K6InTe4Cl (P6_3mc), I atom occupying a Te lattice site (4-fold site), 1 in 8 by r2SCAN+D3(BJ)-ATM → energy of substitution 0.21 eV
Zr3InC (Cmcm), Ga substituting for In, 1 in 6 by PET-OMat-S (machine-learned potential) → energy of substitution -0.44 eV
La5RuSn2, (010) film, about 12 Å thick (on the ordered crystal's own axes), with Y for the outermost La by PBEsol → WF 3.19 eV
δ′-dititanium nitride by LDA → N(E) within ~0.4 eV of EF 0.464 states/eV per atom
Zr3Ti2Pt3 (P63/mcm), neutral Zr-on-Pt antisite, 32-atom cell, from the pure elements by r2SCAN → E_f 3.51 eV
(001)-oriented MgTi4N5 surface (Immm), 22.4 Å film by BEEF-vdW → WF 3.56 eV
Au2Cu2Sn3Bi (P3m1), (11-20) surface, 4.3 Å film by LDA (remark: doubtful) → N(E) within ~0.2 eV of EF 0.431 states/eV per atom
calcium nitride hydride (Fd-3m), neutral Ca vacancy, 32-atom cell, from the pure elements by SevenNet-0+D3(BJ) (machine-learned potential) → E_f 4.79 eV